{"compound": "MnMgSi (1 0 0)", "space_group": "P4/nmm, tetragonal", "system": "9.5 Å film", "method": "PBEsol", "average nearest-neighbor distance [Å]": 2.480, "z_max − z_min of the slab's atomic positions [Å]": 7.732, "separation of the closest pair of atoms [Å]": 2.330}
{"compound": "AlZnCu2Sc4 (11-20)", "space_group": "R-3m, rhombohedral", "system": "7.0 Å film", "method": "HSE06", "calculated band gap E_g [eV]": 0.00}
{"compound": "Ti2NbCr3N6", "space_group": "P3m1, trigonal", "system": "neutral Cr monovacancy (site 2 of 3), 48-atom cell", "method": "HISS", "cell spin magnetic moment [Bohr magnetons]": 28.97, "largest single-site spin moment (m_max) [Bohr magnetons]": 2.647}
{"compound": "In3GaSe4", "space_group": "Cm", "method": "PET-OMAD-S+D3(BJ) (machine-learned potential)", "remark": "without LO-TO splitting", "maximum zone-center phonon frequency (no LO-TO splitting) [1/cm]": 262}
{"compound": "ZnIrTaMg (1 1 0)", "space_group": "F-43m, cubic", "system": "13.3 Å film", "method": "HISS", "calculated band gap E_g [eV]": 0.00}
{"compound": "pyrite-type PtN2", "system": "Mn on the Pt site, 6.25% Mn", "method": "HSE06", "lattice parameter a [Å]": 4.778, "mean distance between the dopant and its 6 nearest neighbours [Å]": 2.049, "volumetric strain based on volume per atom [%]": -0.300}
{"compound": "Pb4STe3 (1 0 0)", "space_group": "C2/m, monoclinic", "system": "14.5 Å film", "method": "r2SCAN", "calculated band gap E_g [eV]": 1.26}
{"compound": "BaPdZn2", "space_group": "R3m", "system": "(11-20) surface, 4.4 Å film", "method": "PBEsol", "surface energy σ [J/m^2]": 0.80}
{"compound": "Al5NP3As (0 1 0)", "space_group": "Imm2, orthorhombic", "system": "3.8 Å film", "method": "PBEsol", "ionization potential [eV]": 5.43}
{"compound": "Al3Ga2In3P8", "space_group": "Pm, monoclinic", "system": "neutral P monovacancy (site 4 of 8), 32-atom cell, from the pure elements", "method": "PBEsol", "remark": "doubtful", "formation energy [eV]": 2.43}
{"compound": "NiPt4Co3 (1 0 0)", "space_group": "I4/mmm, tetragonal", "system": "3.8 Å film", "method": "r2SCAN", "calculated band gap E_g [eV]": 0.00}
{"compound": "Al3In2PdY3", "space_group": "P-62m, hexagonal", "method": "HISS", "DOS within ~0.2 eV of E_F [states/eV per atom]": 0.234}